With PBE, we obtain for N substituting for O in delafossite PdCoO2 in R-3m (12.5% N) a lattice constant a of 2.859 Å, a lattice constant c of 17.81 Å, a mean distance from the doped site to its 4 nearest neighbours of 1.888 Å and a change in volume per atom of -0.349 %. Calculations on an O atom occupying a N lattice site (ON) (next to 2 Sc and 4 Y) in Sc2Y3AlN6 in P2/m (1 of 12 replaced) with PBE yield a lattice constant a of 5.734 Å, a lattice constant b of 3.278 Å, a lattice constant c of 8.055 Å, a mean distance from the doped site to its 6 nearest neighbours of 2.393 Å and a change in volume per atom of -0.584 %. Calculations on RuZrTiN3 in P3m1 with PBEsol yield a lattice constant a of 3.185 Å and a lattice constant c of 6.932 Å. Calculations on rock-salt CaTe in Fm-3m with PBE yield a lattice constant a of 6.393 Å. Experimentally, CaTe (Fm-3m) has a = 6.345 Å (rocksalt). With r²SCAN+D3(BJ), we obtain for Te substituting for S (site 3 of 3) in Ga8Se5S3 in P3m1 (1 in 9) a lattice constant a of 3.709 Å, a lattice constant c of 32.03 Å, a mean distance from the doped site to its 3 nearest neighbours of 2.628 Å and a change in volume per atom of 1.788 %. With PBEsol, we obtain for an Al atom occupying a Zn lattice site (AlZn) (site 2 of 3) in MgZn3O4 in Pm (doped with 16.7% aluminum) a lattice constant a of 5.204 Å, a lattice constant b of 3.251 Å, a lattice constant c of 5.609 Å, a mean distance from the doped site to its 4 nearest neighbours of 1.811 Å and a change in volume per atom of 0.024 %. With PBEsol, we obtain for 4H-SiC in P63mc a lattice constant a of 3.085 Å and a lattice constant c of 10.10 Å. In the lab, it shows a = 3.079, c = 10.073 Å (4H). With PBEsol, we obtain for a P atom occupying a S lattice site (PS) (site 3 of 4) in Pb4CdS4Se in Cm (doped with 25% phosphorus) a lattice constant a of 13.65 Å, a lattice constant b of 4.071 Å, a lattice constant c of 10.10 Å, a mean distance from the doped site to its 6 nearest neighbours of 2.825 Å and a change in volume per atom of -1.829 %. With PBE, we obtain for a Si atom occupying a Ga lattice site (SiGa) (site 1 of 2) in beta-Ga2Se3 in Cc (doped with 25% silicon) a lattice constant a of 6.803 Å, a lattice constant b of 11.89 Å, a lattice constant c of 6.746 Å, a mean distance from the doped site to its 4 nearest neighbours of 2.380 Å and a change in volume per atom of 2.361 %. With r²SCAN+D3(BJ), we obtain for WMoS2Se2 in Cm a lattice constant a of 12.91 Å, a lattice constant b of 3.234 Å, a lattice constant c of 5.605 Å, a density of 7.208 g/cm³, a mean distance to the nearest neighbour of 2.444 Å and a β of the conventional cell of 98.97 °. With PBE, we obtain for a N atom occupying an O lattice site (NO) (4-fold site) in Ni3SO6 in R3 (1 of 24 replaced) (remark: not the ground state) a lattice constant a of 4.930 Å, a lattice constant c of 13.48 Å, a mean distance from the doped site to its 4 nearest neighbours of 1.880 Å and a change in volume per atom of -0.327 %. With PBE, we obtain for Nb2FeNiS2 in Pm (remark: doubtful) a lattice constant a of 4.804 Å, a lattice constant b of 3.570 Å, a lattice constant c of 5.188 Å and a β of the conventional cell of 91.80 °. Calculations on a Mg atom occupying a Ga lattice site (MgGa) in Al3GaN4 in Pm-3m (1 of 4 replaced) with PBEsol yield a lattice constant a of 4.098 Å, a mean distance from the doped site to its 6 nearest neighbours of 2.087 Å and a change in volume per atom of 0.238 %. Calculations on Ga2SeS in P3m1 with PBE+D3(BJ) yield a lattice constant a of 3.696 Å and a lattice constant c of 31.31 Å. With PBEsol, we obtain for a N atom occupying an O lattice site (NO) (next to 1 Cd and 3 Zn) in CdZnO2 in P3m1 (1 of 18 replaced) a lattice constant a of 3.378 Å, a lattice constant c of 5.628 Å, a mean distance from the doped site to its 4 nearest neighbours of 2.020 Å and a change in volume per atom of -0.201 %. With r2SCAN, we obtain for GaAl2F9 in Cmmm a lattice constant a of 5.163 Å and a lattice constant b of 15.50 Å. Calculations on Au substituting for Cu in Cu3Pt in Pm-3m (1 in 24) with PBE yield a lattice constant a of 3.747 Å, a mean distance from the doped site to its 12 nearest neighbours of 2.704 Å and a change in volume per atom of 1.559 %. With PBE+D3(BJ), we obtain for V substituting for Mo (next to 6 S) in Mo2S3Se in R3m (1 in 8) a lattice constant a of 3.192 Å, a lattice constant c of 35.65 Å, a mean distance from the doped site to its 6 nearest neighbours of 2.352 Å and a change in volume per atom of -1.630 %. With r2SCAN, we obtain for Sr2Sc2CAs2 in P-6m2 a lattice constant a of 4.061 Å and a lattice constant c of 12.56 Å. Calculations on Si2GeO6 in C2 with PBE yield a lattice constant a of 8.804 Å, a lattice constant b of 5.005 Å and a lattice constant c of 5.576 Å. With r²SCAN+rVV10, we obtain for a Ta atom occupying a Nb lattice site (TaNb) (next to 4 S and 2 Se) in NbWSSe3 in Pmm2 (1 of 4 replaced) a lattice constant a of 3.352 Å, a lattice constant b of 12.81 Å, a lattice constant c of 5.807 Å, a mean distance from the doped site to its 6 nearest neighbours of 2.505 Å and a change in volume per atom of -0.051 %. With PBE, we obtain for ScTiCN in R3m a lattice constant a of 3.120 Å, a lattice constant c of 15.46 Å, a density of 4.544 g/cm³, a mean distance to the nearest neighbour of 2.179 Å and a shortest distance between two atoms of 2.146 Å. With PBE, we obtain for TaNbWP3 in P3m1 a lattice constant a of 3.299 Å and a lattice constant c of 9.871 Å. Calculations on Na6PBi in P-6m2 with PBEsol yield a lattice constant a of 5.189 Å and a lattice constant c of 9.214 Å.